At the r²SCAN+rVV10 level, a Ni dopant on a Pt site in Zn3AuPt2Y3 (P31m) (1 in 6) shows a substitution energy of 1.91 eV.
At the r²SCAN level, an As dopant on a P site in Pd4LaP2 (P42/mnm) (1 in 8) shows a substitution energy of 0.26 eV.
At the MACE-MPA-0 (machine-learned potential) level, a H dopant on an O site (4-fold site) in orthorhombic TiLaO3 (Pnma) (1 in 24) shows a substitution energy of 5.03 eV.
At the LDA level, a La dopant on an Y site in BiY3O6 (R-3) (1 in 12) (remark: doubtful: it includes the strain energy of another functional's geometry) shows a substitution energy of 0.70 eV.
At the r²SCAN level, a Se dopant on a Br site in a sheet of CaOBr (1 in 8) shows a substitution energy of 2.84 eV.
At the HSE06 level, a Br dopant on a Se site (next to 1 Cd, 2 Pb and 3 Sn) in Sn2CdPbSe4 (P2/m) (1 in 16) (remark: doubtful: it includes the strain energy of another functional's geometry) shows a substitution energy of 0.13 eV.
According to HSE06, a Ca dopant on a Ba site in Y2BaO4 (Fd-3m) (1 in 8) has a substitution energy of -0.43 eV.
According to optB88-vdW, a Pt dopant on a Ta site in Ta2Si (I4/mcm) (1 in 16) (remark: doubtful: it includes the strain energy of another functional's geometry) has a substitution energy of 0.35 eV.
At the PET-OMat-S+D3(BJ) (machine-learned potential) level, a Rh dopant on a Fe site in Al2Fe (Fddd) (1 in 16) shows a substitution energy of -1.23 eV.
According to r²SCAN, a Mg dopant on an In site in InZn2Ca2 (P4/mbm) (1 in 6) has a substitution energy of 0.67 eV.
According to PET-OMat-S (machine-learned potential), a Mo dopant on a vanadium site in D022 Pd3V (1 in 8) has a substitution energy of 0.78 eV.
According to r²SCAN, a Se dopant on a F site in GaTlK2F6 (R-3) (1 in 18) has a substitution energy of 4.89 eV.
According to PET-OMat-S (machine-learned potential), a Sc dopant on a Bi site in rhombohedral Bi2Te3 (1 in 14) (remark: doubtful: it includes the strain energy of another functional's geometry) has a substitution energy of -2.40 eV.
According to AM05, a P dopant on a Cu site (site 2 of 2) in famatinite-type Cu3AsSe4 (1 in 12) (remark: doubtful: it includes the strain energy of another functional's geometry) has a substitution energy of 1.69 eV.
According to PBEsol, a Zn dopant on a Si site (6-fold site) in Nb10Si7 (P-31m) (1 in 14) has a substitution energy of 1.57 eV.
According to LDA, a Ge dopant on a C site (next to 1 Ti and 3 W) in TiWSiC3 (P3m1) (1 in 12) (remark: doubtful: it includes the strain energy of another functional's geometry) has a substitution energy of 1.41 eV.